compound, symmetry, functional, elastic constant C44 [GPa], Poisson's ratio (Hill average), longitudinal speed of sound in a polycrystal [km/s], transverse speed of sound in a polycrystal [km/s], elastic Debye temperature [K]
Mg1 N2 Ta1, R-3m, PET-OMat-S (machine-learned potential), 115.5, 0.232, 6.544, 3.866, 581.2
InBiSe2, R3m, PBEsol, 16.48, 0.312, 2.817, 1.473, 161.1
Al1 Ca1 Cu1 Zn1, R3m, PET-MAD-S 1.6 (machine-learned potential), 23.56, 0.237, 4.995, 2.934, 356.6
Al2 La1 Si2 Sr1, P-3m1, PET-OMAD-S (machine-learned potential), 46.24, 0.236, 5.309, 3.119, 360.9